Simulation summary

Sr2Au3P [Fmmm] | r²SCAN | volume per atom: 24.4 Å³ per atom